Calculations on monoclinic Y3RuSi3 (C2/m) with r2SCAN meta-GGA yield a shear modulus G of 69.3 GPa, a Young's modulus of 170 GPa, a Poisson's ratio of 0.22, a density ρ of 5.28 g/cc, a bulk modulus B of 102 GPa and a universal anisotropy index A^U of 0.14.